Simulation summary

DFT-PBEsol predicts that a neutral Si vacancy (site 1 of 5) in SiGe (Pmm2) (64-atom cell) (remark: doubtful: a label or description may not fit the structure that was computed) has a theoretical gap between filled and empty levels of 0.000 eV. r²SCAN0 gives a Pb dopant on a Rh site (Pb_Rh) in yttrium rhodium fluoride YRhF6 (R-3) (1/4 substitution) a theoretical gap between filled and empty levels of 2.247 eV, a net spin moment of the cell of 1 μB and a largest spin moment on one atom of 0.415 μB. DFT (LDA) gives Pt substituting for Zn in Zn2SiO4 (I-42d) (1 in 8) a theoretical gap between filled and empty levels of 0.285 eV. DFT-HSE06 gives a S dopant on a P site (S_P) (site 2 of 5) in In6AlP5Sb2 (R3m) (with 20% sulfur) a theoretical gap between filled and empty levels of 0.000 eV. DFT-PBEsol predicts that a Sb dopant on a Se site (Sb_Se) (site 1 of 3) in Hg5ZnS3Se3 (P3m1) (1/9 substitution) has a theoretical gap between filled and empty levels of 0.000 eV. vdW-DF3-opt2 gives a neutral Si vacancy (site 5 of 6) in Si8CGe7 (Cm) (32-atom cell) a theoretical gap between filled and empty levels of 0.000 eV. DFT-r2SCAN predicts that a neutral vacancy on the Ba sublattice (V_Ba) in barium platinum telluride BaPtTe (P6_3/mmc) (calculated in a cell of 24 atoms) has a theoretical gap between filled and empty levels of 0.000 eV. DFT-HSE06 gives As substituting for Ni (site 2 of 3) in Ba6Ni5O15 (R32) (1 in 5) a theoretical gap between filled and empty levels of 1.718 eV, a net spin moment of the cell of 3 μB and a largest spin moment on one atom of 1.681 μB. DFT-PBEsol predicts that a Pb dopant on an Au site (Pb_Au) in potassium gold phosphide K2AuP (Cmcm) (1/8 substitution) has a theoretical gap between filled and empty levels of 0.000 eV. DFT-PBEsol gives Ga6N4PAs (P3m1) a theoretical gap between filled and empty levels of 0.000 eV. GFN1-xTB (tight binding) predicts that a neutral vacancy on the Si sublattice (V_Si) (site 2 of 2) in Ge3Si2 (I-4m2) (calculated in a cell of 30 atoms) has a theoretical gap between filled and empty levels of 0.000 eV. rev-vdW-DF2 gives a Sn dopant on a Ge site (Sn_Ge) in In2GeTe (I-42d) (1/8 substitution) a theoretical gap between filled and empty levels of 0.000 eV. DFT-HSE06 gives NaNdTiO4 (P4/nmm) a theoretical gap between filled and empty levels of 4.062 eV and a largest spin moment on one atom of 2.830 μB. r²SCAN+SOC gives a neutral Si-on-Te antisite (Si_Te) in a sheet of Si2Te (calculated in a cell of 24 atoms) a theoretical gap between filled and empty levels of 0.047 eV. GFN1-xTB (tight binding) predicts that a neutral vacancy on the W sublattice (V_W) in WMoS3Se (Imm2) (calculated in a cell of 24 atoms) (remark: doubtful: it relaxed to a cell whose proportions differ from the given one's by over 8%) has a theoretical gap between filled and empty levels of 0.000 eV. revPBE0 gives a neutral vacancy on the Cr sublattice (V_Cr) in cesium sodium chromium fluoride Cs2NaCrF6 (Fm-3m) (calculated in a cell of 40 atoms) a theoretical gap between filled and empty levels of 2.490 eV, a net spin moment of the cell of 6 μB and a largest spin moment on one atom of 1.770 μB. r²SCAN+D3(BJ) gives a neutral Te vacancy (next to 4 Zn) in Cd4Zn4S5Te3 (P3m1) (48-atom cell) a theoretical gap between filled and empty levels of 0.087 eV. DFT-r2SCAN predicts that a neutral In vacancy (site 3 of 3) in In3Ga5Sb8 (P3m1) (48-atom cell) (remark: doubtful: the moment doesn't fit the electron count, so bands are partly filled on this k-mesh) has a theoretical gap between filled and empty levels of 0.000 eV. DFT-HSE06 gives a Se dopant on a Te site (Se_Te) (site 3 of 8) in cadmium mercury telluride CdHg7Te8 (Cm) (1/24 substitution) a theoretical gap between filled and empty levels of 0.044 eV. DFT-PBEsol gives a Sb dopant on a Sn site (Sb_Sn) in lead tin selenide Pb4SnSe5 (R-3m) (1/4 substitution) a theoretical gap between filled and empty levels of 0.000 eV. DFT-PBEsol predicts that P substituting for Se (3-fold site) in Sr2GeSe4 (Ama2) (1 in 16) has a theoretical gap between filled and empty levels of 0.240 eV. DFT-r2SCAN predicts that the Ca-Zn-Sn compound Ca4ZnSn2 (R-3m) has a theoretical gap between filled and empty levels of 0.000 eV. DFT-HSE06 predicts that a neutral P vacancy (4-fold site) in CsCd4P3 (P4/mmm) (32-atom cell) has a theoretical gap between filled and empty levels of 0.000 eV and a largest spin moment on one atom of 0.097 μB. DFT-HSE06 gives a neutral vacancy on the Ga sublattice (V_Ga) (site 2 of 2) in scandium gallium aluminum nitride Sc3Ga3Al2N8 (Cmm2) (calculated in a cell of 32 atoms) a theoretical gap between filled and empty levels of 0.914 eV, a net spin moment of the cell of 3 μB and a largest spin moment on one atom of 0.694 μB. DFT-HSE06 predicts that a Bi dopant on a Si site (Bi_Si) (next to 3 Ge and 1 Sn) in Sn5Ge4Si3 (P3m1) (1/9 substitution) (remark: doubtful: the moment doesn't fit the electron count, so bands are partly filled on this k-mesh) has a theoretical gap between filled and empty levels of 0.000 eV, a net spin moment of the cell of 0.500 μB and a largest spin moment on one atom of 0.047 μB. DFT-r2SCAN gives a N dopant on a Ge site (N_Ge) in GeSi11 (R3) (1/4 substitution) a theoretical gap between filled and empty levels of 0.000 eV. DFT-HSE06 predicts that a neutral vacancy on the S sublattice (V_S) (site 1 of 3) in WMo3S6Te2 (P-6m2) (calculated in a cell of 36 atoms) (remark: doubtful: the moment doesn't fit the electron count, so bands are partly filled on this k-mesh) has a theoretical gap between filled and empty levels of 0.000 eV, a net spin moment of the cell of 0.500 μB and a largest spin moment on one atom of 0.211 μB. DFT-r2SCAN predicts that a neutral vacancy on the As sublattice (V_As) (site 3 of 4) in gallium aluminum arsenide Ga2AlAs3 (R3) (calculated in a cell of 48 atoms) has a theoretical gap between filled and empty levels of 0.000 eV. DFT-HSE06 gives the nickel thallium osmium oxide NiTl2OsO6 (Fm-3m) (remark: not the ground state) a theoretical gap between filled and empty levels of 0.000 eV and a largest spin moment on one atom of 1.781 μB. HSE06+SOC predicts that Cr substituting for B in w-BN (P63mc) (1 in 24) has a theoretical gap between filled and empty levels of 2.075 eV, a net spin moment of the cell of 2.997 μB, a largest spin moment on one atom of 2.716 μB and a largest orbital moment on one atom, in size of 0.883 μB. DFT-HSE06 predicts that a neutral Te interstitial (Te_i) in SnGe5Te6 (Pm) (calculated in a cell of 24 atoms) has a theoretical gap between filled and empty levels of 0.000 eV. revM11 predicts that a Sc dopant on a Ta site (Sc_Ta) in LiNbO3-type LiTaO3 (1/14 substitution) has a theoretical gap between filled and empty levels of 6.016 eV, a net spin moment of the cell of 2 μB and a largest spin moment on one atom of 0.532 μB.